[DFT (r2SCAN)] Fe2Ni5 [R-3m, #166], +0.75% biaxial strain in the (11-20) plane: total magnetic moment per atom = 1.3 μB/atom
[DFT-PBE] Pt2Ge [P63/mmc, #194]: mean density of states in a window of roughly ±0.2 eV centred on E_F = 0.536 states/eV per atom
[DFT-PBEsol] AgNiPdSn [Amm2, #38]: mean density of states in a window of roughly ±0.2 eV centred on E_F = 0.469 states/eV per atom
[DFT-PBEsol] InS, 2D slab, -1.5% biaxial strain in its plane: ionisation energy = 6.5 eV
[PET-OMat-S (machine-learned potential)] VZr2TaSi4 [Pmm2] (remark: without LO-TO splitting): highest optical phonon frequency at Γ = 396 1/cm
[DFT-PBEsol] Li2CdSn [Fm-3m, #225]: ΔH_f = -0.3 eV atom⁻¹
[DFT-PBEsol] MgAl3B8 [Pmmm, #47], +3.6% biaxial strain in the (001) plane, other dimensions held: lowest q = 0 optical phonon frequency ν_opt (minus sign if imaginary) = 180.5 1/cm
[DFT-PBE] ordered PbS0.4Se0.6 [R-3m, #166]: electron band mass = 0.14 m0
[DFT (r2SCAN)] GaAl6P7 [Cm, #8], -2% biaxial strain in the (010) plane: maximum first-shell bond length around gallium = 2.360 angstrom, strain perpendicular to the (010) plane = 1.291 %
[rev-vdW-DF2] PdAs2S6 [C2/m, #12], on the lattice of PdSb2S6: mean nearest-neighbour distance = 2.293 angstrom, ⟨d_NN⟩ (As site, 5-fold coordination) = 2.607 angstrom
[DFT-PBE] W3ZrO8 [P2/m, #10]: ΔH_f = -2.1 eV atom⁻¹
[r2SCAN+rVV10] Pb2HgZnS4 [Cm]: electron band mass = 0.27 m0
[PET-OMat-S (machine-learned potential)] ZnSc2S4 thiospinel: V/N = 21 Å³ per atom
[PBE+D3(BJ)] NbW3Se8 [Imm2, #44], -1% biaxial strain in the (010) plane: maximum first-shell bond length around selenium = 2.575 angstrom, strain perpendicular to the (010) plane = 0.362 %
[DFT-PBEsol] ordered H2Mg0.5Cd0.5O2, 2D slab, +4% biaxial strain in its plane: calculated band gap E_g = 2.6 eV
[hybrid DFT (HSE06)] ordered Hf0.5Zr0.25Ti0.25O2 [P-42m, #111]: calculated minimum direct energy gap = 5.200 eV